Calculated properties

hexagonal InGaO3; r²SCAN, averaged at 300 K; direction-averaged hole mass: 2.61 m₀
SrPo6Te2 [P4/nmm, no. 129]; r2SCAN meta-GGA; average volume per atom: 37.2 Å³/atom
rhombohedral perovskite CsGeBr3; r2SCAN meta-GGA; calculated energy gap: 1.57 eV
B2 TlCl; optB86b-vdW; magnetic moment per atom: 0.00 μB per atom
potassium rhenium phosphide KReP2 [P6_3/mmc, no. 194]; r²SCAN+rVV10; enthalpy of formation: -0.39 eV/atom
actinium rhodium fluoride AcRhF6 [R-3, no. 148]; r2SCAN meta-GGA; enthalpy of formation: -3.19 eV/atom
lithium palladium hydride LiPdH [P4/mmm, no. 123]; r2SCAN meta-GGA; ρ: 6.35 g cm⁻³; decomposition energy ΔEd (compound minus competing phases): -6 meV atom⁻¹; cohesive energy Ec: 3.09 eV/atom; total density of states (TDOS) at EF: 0.17 per eV per atom
LaMgNiIn3 intermetallic [Cmcm, no. 63]; r2SCAN meta-GGA; average volume per atom: 22.8 Å³/atom
sodium calcium platinum phosphide NaCaPt2P2 [Imm2, no. 44]; linear response in PBEsol; electron-phonon mass enhancement parameter λ: 0.80
LuCo2SiC [Cmcm, no. 63]; r²SCAN+rVV10, for the best-conducting or the mean polarisation; lowest plasmon energy ħω_p (highest-conductivity or averaged polarization): 18.53 eV
ScAuSi [P-6m2], element: Au; r²SCAN, harmonic; one-dimensional root-mean-square displacement of gold at 298 K from r2SCAN: 0.075 Å
PbUO2F4 [P-3m1, no. 164]; r2SCAN meta-GGA; enthalpy of formation: -3.06 eV/atom
lithium scandium antimonide Li3ScSb2 [P-3m1, no. 164]; r2SCAN meta-GGA; magnetic moment per atom: 0.00 μB per atom
zirconium selenide ZrSe2 [Fd-3m, no. 227]; r2SCAN meta-GGA; average volume per atom: 26.7 Å³/atom
AuICl2 [P3_121, no. 152]; r²SCAN+D4; average volume per atom: 34.3 Å³/atom
Hf2Si [I4/mcm]; linear response in PBEsol; electron-phonon mass enhancement parameter λ: 0.24